1. rutile tin(IV) oxide, substitutional Ni on the Sn site (Ni$_\text{Sn}$), charge -1, spin 3/2, about D2h symmetry, nucleus: Sn with 6 O at 2.06 to 2.07 Å, 5.74 Å from the atom with the most spin, mean of 8 alike: HSE06 hybrid DFT (remark: the ground state is unsure; the isotropic part lacks core polarization) a$_{iso}$(¹¹⁹Sn) 1.86 MHz, anisotropic part (A∥ − a)/2 of the ¹¹⁹Sn hyperfine interaction -0.15 MHz